Simulation summary

Al₂InAsSb₂ (Imm2, no. 44), (010) facet, 12.9 Å thick / SG4 / calculated smallest direct gap 1.043 eV
ZnAcAsO (P4/nmm, no. 129), (101) facet, 7.6 Å thick / HSE06 / calculated smallest direct gap 1.459 eV
Al₅P₃AsSb (R3m, no. 160), (11-20) facet, 6.0 Å thick / HSE06 / calculated smallest direct gap 0.622 eV
LiScF4 (I41/a), (001) surface, 5.0 Å film / HSE06 / calculated smallest direct gap 9.224 eV
MgBa₂F₆ (I4/mmm, no. 139), (100) facet, 6.0 Å thick / HSE12s+SOC / calculated smallest direct gap 8.425 eV
vacancy-ordered double perovskite rubidium hexabromopalladate(IV), (110) facet, 14.6 Å thick / HISS / calculated smallest direct gap 2.119 eV
InGa4P5 (I-4m2), (100) surface, 5.9 Å film / HSE06 / calculated smallest direct gap 1.403 eV
ZrP2O7 (Pnnm) / r²SCAN+rVV10 / calculated smallest direct gap 4.928 eV